Calculated properties

LAK on r2SCAN geometries run on a-InGaZnO4 model prepared by cooling at 3 K/ps, O atom (bonded to 2 In and 1 Ga; 2.75 Å from the defect) at interstitial H (charge +1; as a hydroxyl; nearest metals Zn at 2.4 Å, Zn at 2.4 Å, In at 2.5 Å, Ga at 2.6 Å and Ga at 2.9 Å) (remark: such values missed their lab check; a learned potential made the glass; includes a lasting rearrangement of the glass) finished: ¹⁷O quadrupolar coupling constant C_Q = 4.53 MHz